First-principles data

| Formula | Space group | Case | Theory | Remark | Result |
|---|---|---|---|---|---|
| A-type lanthanum oxide | - | Ge_La–N_O, charge state +3, total spin 1/2, O site with CN = 4 (avg. O–La 2.39 Å), point group ≈ C1 | HSE | - | total net spin on germanium atoms 0.00 electrons; total net spin on lanthanum atoms 0.01 electrons; total net spin on nitrogen atoms 0.64 electrons; total net spin on oxygen atoms 0.35 electrons |
| alpha-quartz germanium dioxide | - | Hf_Ge–Si_Ge, defect charge +1, electron spin 1/2, point symmetry ~C1 | HSE | HSE06, which gave the structure, may spread the hole too far | total net spin on germanium atoms 0.00 electrons; total net spin on hafnium atoms -0.02 electrons; total net spin on oxygen atoms 1.04 electrons; total net spin on silicon atoms -0.02 electrons |
| zinc-blende SiGe | F-43m | Sn on Ge's site next to a vacancy of Si, an ordered alloy, charge +1, spin 1/2, about Cs symmetry | HSE | sensitive to the k-mesh | total net spin on germanium atoms 0.66 electrons; total net spin on silicon atoms 0.35 electrons; total net spin on tin atoms -0.01 electrons |
| α-quartz SiO2 | P3221 | Ge on Si's site next to Hf on Si's site, charge -1, spin 1/2, about C1 symmetry | PBEsol on HSE06 geometries | a lower, rearranged state exists | total net spin on germanium atoms 0.49 electrons; total net spin on hafnium atoms 0.00 electrons; total net spin on oxygen atoms 0.47 electrons; total net spin on silicon atoms 0.03 electrons |
| germanium-I | - | interstitial vanadium, experimental lattice constant, charge state +2, S = 3/2, approximately Td symmetry | PBEsol on HSE06 geometries | - | total net spin on germanium atoms 0.69 electrons; total net spin on vanadium atoms 2.31 electrons |